Within optB88-vdW//r2SCAN+rVV10, the reaction Ru(tmm)(CO)3 → Ru(tmm)(CO)2* + CO (Ru(tmm)(CO)3 = tricarbonyl(trimethylenemethane)ruthenium) on α-cristobalite SiO2(101) surface with a single-silanol density of 4.9 nm⁻² (simulation cell cross-section 1.63 nm²) (remark: r2SCAN+rVV10 missed its lab check on barriers; a lower path may exist) is found to have a surface reaction barrier starting from the adsorbed state of 1.61 eV and a TS energy relative to separated reactants of 0.90 eV.